NbMoS₄ [C2/m, monoclinic], freestanding sheet, 1L by PBE+D3(BJ) -> mean NN distance 2.421 Å, vertical distance between the top and bottom atoms 3.134 Å, a 3.245 Å, unit-cell parameter b 5.627 Å
(100)-oriented PdNiGe₂ surface [Pmn2₁, orthorhombic], thickness t = 3.6 Å by PBE -> mean NN distance 2.478 Å, extent of the slab's atomic coordinates along the surface normal 2.726 Å, separation of the closest pair of atoms 2.478 Å
MgSbSe₃ [R-3, rhombohedral], freestanding sheet, 1L by PBE+D3(BJ) -> mean NN distance 2.563 Å, vertical distance between the top and bottom atoms 3.630 Å, a 6.647 Å
(010)-oriented Fe₂Co surface [Fmmm, orthorhombic], thickness t = 9.9 Å by PBEsol -> mean NN distance 2.393 Å, extent of the slab's atomic coordinates along the surface normal 7.982 Å, separation of the closest pair of atoms 2.342 Å
(11-20)-oriented BiSb₃ surface [R3m, rhombohedral], thickness t = 8.7 Å by PBEsol -> mean NN distance 2.920 Å, extent of the slab's atomic coordinates along the surface normal 6.984 Å, separation of the closest pair of atoms 2.881 Å
(001)-oriented HfPdSi surface [Pnma, orthorhombic], thickness t = 3.8 Å by PBE -> mean NN distance 2.490 Å, extent of the slab's atomic coordinates along the surface normal 2.172 Å, separation of the closest pair of atoms 2.389 Å
(010)-oriented TiVSi₄ surface [Amm2, orthorhombic], thickness t = 8.6 Å by PBEsol -> mean NN distance 2.448 Å, extent of the slab's atomic coordinates along the surface normal 7.261 Å, separation of the closest pair of atoms 2.386 Å
PtNiSi2 [Pmc21], (010) surface, 5.7 Å film by LDA -> mean NN distance 2.285 Å, extent of the slab's atomic coordinates along the surface normal 4.459 Å, separation of the closest pair of atoms 2.257 Å
(010)-oriented TiNbSi₄ surface [P2₁/m, monoclinic], thickness t = 5.4 Å by PBEsol -> mean NN distance 2.479 Å, extent of the slab's atomic coordinates along the surface normal 3.813 Å, separation of the closest pair of atoms 2.370 Å
MoGeSi [I4mm], (110) surface, 9.3 Å film by PBE -> mean NN distance 2.569 Å, extent of the slab's atomic coordinates along the surface normal 7.179 Å, separation of the closest pair of atoms 2.517 Å
(11-20)-oriented MgScAlO₄ surface [R3m, rhombohedral], thickness t = 6.5 Å by PBE -> mean NN distance 1.898 Å, extent of the slab's atomic coordinates along the surface normal 5.278 Å, separation of the closest pair of atoms 1.778 Å
NiAs-type CrSb [P63/mmc], (10-10) surface, 7.0 Å film by PBE -> mean NN distance 2.715 Å, extent of the slab's atomic coordinates along the surface normal 5.750 Å, separation of the closest pair of atoms 2.710 Å